Calculated properties

With PW91, we obtain for a thin (111)-oriented layer of SrBi$_{3}$ (about 12 Å thick, with Tl for the outermost Bi) a work function of 3.2 eV.